First-principles data

[DFT (r2SCAN)] Ag3TlGa2Se6 (C2/m): mean density of states in a window of roughly ±0.4 eV centred on E_F = 0.379 states/eV per atom